Q: What does r2SCAN+rVV10 give for Y4Bi2SbSe (space group P2/m)?
A: The imaginary dielectric function ε2 (interband only) at 0.5 eV is 1.6, the imaginary dielectric function ε2 (interband only) at 0.75 eV is 0.89, the imaginary dielectric function ε2 (interband only) at 1 eV is 2.8, the imaginary dielectric function ε2 (interband only) at 1.25 eV is 5.9, the imaginary dielectric function ε2 (interband only) at 1.5 eV is 6.8 and the imaginary dielectric function ε2 (interband only) at 2 eV is 9.8.

Q: What does DFT-r2SCAN give for Zr3In3Al2 (space group P-62m)?
A: The imaginary dielectric function ε2 (interband only) at 3 eV is 17 and the imaginary dielectric function ε2 (interband only) at 5 eV is 10.

Task: estimate the DFT-r2SCAN result for La2Ru2Zn (space group C2/c).
Answer: imaginary dielectric function ε2 (interband only) at 0.5 eV 61, imaginary dielectric function ε2 (interband only) at 0.75 eV 38, imaginary dielectric function ε2 (interband only) at 1 eV 31, imaginary dielectric function ε2 (interband only) at 1.25 eV 32, imaginary dielectric function ε2 (interband only) at 1.5 eV 33 and imaginary dielectric function ε2 (interband only) at 2 eV 24

Task: estimate the DFT-r2SCAN result for UCo2 (space group Fd-3m).
Answer: imaginary dielectric function ε2 (interband only) at 3 eV 32 and imaginary dielectric function ε2 (interband only) at 5 eV 10

Task: estimate the DFT-r2SCAN result for NbRhB3 (space group Cmcm).
Answer: imaginary dielectric function ε2 (interband only) at 0.5 eV 51, imaginary dielectric function ε2 (interband only) at 0.75 eV 42, imaginary dielectric function ε2 (interband only) at 1 eV 35, imaginary dielectric function ε2 (interband only) at 1.25 eV 32, imaginary dielectric function ε2 (interband only) at 1.5 eV 28 and imaginary dielectric function ε2 (interband only) at 2 eV 25

Q: What does DFT-r2SCAN give for Pd6PtGe2 (space group R-3m)?
A: The imaginary dielectric function ε2 (interband only) at 3 eV is 11 and the imaginary dielectric function ε2 (interband only) at 5 eV is 6.1.

Task: estimate the DFT-r2SCAN result for ScSi3 (space group Cmcm).
Answer: imaginary dielectric function ε2 (interband only) at 3 eV 16 and imaginary dielectric function ε2 (interband only) at 5 eV 12

Task: estimate the DFT-r2SCAN result for Sc3Mg2Cu3 (space group Immm).
Answer: imaginary dielectric function ε2 (interband only) at 3 eV 7.5 and imaginary dielectric function ε2 (interband only) at 5 eV 9.4

Q: What does DFT-r2SCAN give for YFeRh4Ga2 (space group P4/mmm)?
A: The imaginary dielectric function ε2 (interband only) at 0.5 eV is 23, the imaginary dielectric function ε2 (interband only) at 0.75 eV is 30, the imaginary dielectric function ε2 (interband only) at 1 eV is 34, the imaginary dielectric function ε2 (interband only) at 1.25 eV is 30, the imaginary dielectric function ε2 (interband only) at 1.5 eV is 26 and the imaginary dielectric function ε2 (interband only) at 2 eV is 24.

Task: estimate the DFT-r2SCAN result for YPd4CuGa2 (space group R-3m).
Answer: imaginary dielectric function ε2 (interband only) at 0.5 eV 79, imaginary dielectric function ε2 (interband only) at 0.75 eV 38, imaginary dielectric function ε2 (interband only) at 1 eV 25, imaginary dielectric function ε2 (interband only) at 1.25 eV 20, imaginary dielectric function ε2 (interband only) at 1.5 eV 17 and imaginary dielectric function ε2 (interband only) at 2 eV 10

Q: What does DFT-r2SCAN give for CaAg8Al4 (space group I4/mmm)?
A: The imaginary dielectric function ε2 (interband only) at 3 eV is 8.3 and the imaginary dielectric function ε2 (interband only) at 5 eV is 4.8.

Q: What does DFT-r2SCAN give for CaMg2Ga6 (space group P6/mmm)?
A: The imaginary dielectric function ε2 (interband only) at 3 eV is 13 and the imaginary dielectric function ε2 (interband only) at 5 eV is 4.0.

Task: estimate the DFT-r2SCAN result for MgRh3In2 (space group Cmmm).
Answer: imaginary dielectric function ε2 (interband only) at 0.5 eV 22, imaginary dielectric function ε2 (interband only) at 0.75 eV 20, imaginary dielectric function ε2 (interband only) at 1 eV 24, imaginary dielectric function ε2 (interband only) at 1.25 eV 26, imaginary dielectric function ε2 (interband only) at 1.5 eV 22 and imaginary dielectric function ε2 (interband only) at 2 eV 19

Q: What does DFT-r2SCAN give for Ca4MgPd3 (space group I4/mcm)?
A: The imaginary dielectric function ε2 (interband only) at 3 eV is 6.3 and the imaginary dielectric function ε2 (interband only) at 5 eV is 3.1.

Task: estimate the DFT-r2SCAN result for RhTeS2 (space group R-3m).
Answer: imaginary dielectric function ε2 (interband only) at 3 eV 12 and imaginary dielectric function ε2 (interband only) at 5 eV 7.9

Task: estimate the DFT-r2SCAN result for La2YSn (space group P4/mmm).
Answer: imaginary dielectric function ε2 (interband only) at 3 eV 12 and imaginary dielectric function ε2 (interband only) at 5 eV 7.6

Q: What does DFT-r2SCAN give for Sc3RhGa5 (space group P-62m)?
A: The imaginary dielectric function ε2 (interband only) at 3 eV is 17 and the imaginary dielectric function ε2 (interband only) at 5 eV is 11.

Task: estimate the DFT-r2SCAN result for Sc2HfCu3 (space group Cmmm).
Answer: imaginary dielectric function ε2 (interband only) at 0.5 eV 68, imaginary dielectric function ε2 (interband only) at 0.75 eV 42, imaginary dielectric function ε2 (interband only) at 1 eV 22, imaginary dielectric function ε2 (interband only) at 1.25 eV 13, imaginary dielectric function ε2 (interband only) at 1.5 eV 11 and imaginary dielectric function ε2 (interband only) at 2 eV 9.2

Q: What does DFT-r2SCAN give for ScRhPtAl (space group F-43m)?
A: The imaginary dielectric function ε2 (interband only) at 0.5 eV is 8.9, the imaginary dielectric function ε2 (interband only) at 0.75 eV is 7.4, the imaginary dielectric function ε2 (interband only) at 1 eV is 14, the imaginary dielectric function ε2 (interband only) at 1.25 eV is 24, the imaginary dielectric function ε2 (interband only) at 1.5 eV is 17 and the imaginary dielectric function ε2 (interband only) at 2 eV is 8.9.

Q: What does DFT-r2SCAN give for TaNb2C2 (space group R-3m)?
A: The imaginary dielectric function ε2 (interband only) at 0.5 eV is 57, the imaginary dielectric function ε2 (interband only) at 0.75 eV is 41, the imaginary dielectric function ε2 (interband only) at 1 eV is 33, the imaginary dielectric function ε2 (interband only) at 1.25 eV is 29, the imaginary dielectric function ε2 (interband only) at 1.5 eV is 27 and the imaginary dielectric function ε2 (interband only) at 2 eV is 20.

Q: What does DFT-r2SCAN give for YNb2B6 (space group P6/mmm)?
A: The imaginary dielectric function ε2 (interband only) at 0.5 eV is 58, the imaginary dielectric function ε2 (interband only) at 0.75 eV is 31, the imaginary dielectric function ε2 (interband only) at 1 eV is 23, the imaginary dielectric function ε2 (interband only) at 1.25 eV is 18, the imaginary dielectric function ε2 (interband only) at 1.5 eV is 17 and the imaginary dielectric function ε2 (interband only) at 2 eV is 17.

Task: estimate the r2SCAN+U result for Sr4Nb3MoO12 (space group Im-3m).
Answer: imaginary dielectric function ε2 (interband only) at 3 eV 2.1 and imaginary dielectric function ε2 (interband only) at 5 eV 2.2

Task: estimate the r2SCAN+rVV10 result for BiRhS2 (space group P3m1).
Answer: imaginary dielectric function ε2 (interband only) at 3 eV 15 and imaginary dielectric function ε2 (interband only) at 5 eV 6.2

Q: What does DFT-r2SCAN give for ZrNb3Ga2C2 (space group P3m1)?
A: The imaginary dielectric function ε2 (interband only) at 0.5 eV is 44, the imaginary dielectric function ε2 (interband only) at 0.75 eV is 31, the imaginary dielectric function ε2 (interband only) at 1 eV is 31, the imaginary dielectric function ε2 (interband only) at 1.25 eV is 26, the imaginary dielectric function ε2 (interband only) at 1.5 eV is 22 and the imaginary dielectric function ε2 (interband only) at 2 eV is 18.